When BaTb2Mn2O7 (space group C2/m, no. 12) is calculated with r2SCAN+U, the mean Bader basin volume (Ba) is 20.9 Å³, the mean Bader basin volume (Tb) is 14.0 Å³, the mean Bader basin volume (Mn) is 7.6 Å³ and the mean Bader basin volume (O) is 12.6 Å³. We ran r²SCAN on Lu3Y13O24 (space group P1) and found that its hole mass (at 17° from [101]) is 4.3 m_e, its hole mass (at 19° from [10−1]) is 9.7 m_e and its hole mass (at 10° from the normal to the ac plane) is 20 m_e. When CmIr2 (space group Fd-3m, no. 227) is calculated with r²SCAN, the field gradient Vzz (Cm) is 0.00 ×10²¹ V/m². When Mg3MnSe4 (space group P-43m, no. 215) is calculated with r2SCAN+rVV10, the formation energy is -1.30 eV/atom. When NaCrF6 (space group P-1, no. 2) is calculated with r2SCAN+U, the effective density of valence states at 300 K is 6.9e+20 per cm³, the distance to the next valence band of its spin is 1.31 eV and the distance to the valence top of the other spin is 1.35 eV. When La(SeO3)F (space group P21/c) is calculated with r²SCAN, the bulk modulus is 63 GPa. We ran r2SCAN with spin–orbit coupling on NaTi2V3O12 (space group R-3c) and found that its valence spin splitting is 0.00 meV, its valence spin splitting coefficient α is 0.00 eV Å, its conduction spin splitting is 0.00 meV and its conduction spin splitting coefficient α is 0.00 eV Å. We ran r²SCAN on ErNiSi2 (space group Cmcm, no. 63) and found that its elastic constant (C44) is 93.3 GPa, its elastic constant (C55) is 76.0 GPa and its elastic constant (C66) is 81.4 GPa. When TiCrSi2 (space group Pbam, no. 55) is calculated with r²SCAN, the resistivity times mean free path along worst axis is 33.1 ×10⁻¹⁶ Ω m². We ran r²SCAN on Y2MnPt3Ga4 (space group P-4m2, no. 115) and found that its field gradient Vzz (Y) is 5.20 ×10²¹ V/m², its field gradient's asymmetry (Y) is 0.38, its field gradient Vzz (Mn) is 0.67 ×10²¹ V/m², its field gradient's asymmetry (Mn) is 0.61, its quadrupole coupling size (Mn) is 5.34 MHz and its highest NQR line (Mn) is 1.51 MHz. We ran r²SCAN on LaPd2Zn9 (space group I41/amd, no. 141) and found that its electrons per atom (filled shells, Zn 3d) is 10 and its band centre from the Fermi level (filled shells, Zn 3d) is -7.43 eV. When AgCo2GaF8 (space group C2/m, no. 12) is calculated with r2SCAN+U, the mean Bader charge (Ag) is 0.80 e, the mean Bader charge (Co) is 1.57 e, the mean Bader charge (Ga) is 2.22 e and the mean Bader charge (F) is -0.77 e. When CaInBi2 (space group P4/mmm, no. 123) is calculated with r2SCAN+rVV10, the permittivity at 633 nm (ε1) is -17 and the permittivity at 633 nm (ε2) is 14. We ran r²SCAN on GdNiBC (space group P4/nmm, no. 129) and found that its permittivity at 633 nm (ε1) is 3.6 and its permittivity at 633 nm (ε2) is 19. We ran r2SCAN+U on CoTi2O2(PO4)2 (space group P21/c, no. 14) and found that its electron mass (along b) is 4.5 m_e, its electron mass (at 29° from the normal to the bc plane) is 7.0 m_e and its electron mass (at 29° from c) is 21 m_e. We ran r2SCAN+U+rVV10 on CoO2 (space group C2/m, no. 12) and found that its magnetic moment is 0.00 μB/atom.